an N vacancy near the interface of Al2SiO5 on GaN(0001), 3.5 Å into the GaN from interface 2, the N face, (000-1), of GaN against Al2SiO5, at a site bonded to 4 Ga by TASK (remark: one site in one model; a metastable level in HSE06; the same calculation in HSE06 missed its lab check) → +1/0 CTL relative to the GaN VBM 2.94 eV, 0/-1 CTL relative to the GaN VBM 2.64 eV
Se-substituted N dangling bond (three Ga back-bonds) near the SiO2/polar GaN interface, 1.0 Å deep in GaN, interface 2, N-face (000-1) GaN/SiO2 by HISS (remark: one site in one model; a metastable level in HSE06; the same calculation in HSE06 missed its lab check) → +1/0 CTL relative to the GaN VBM 0.34 eV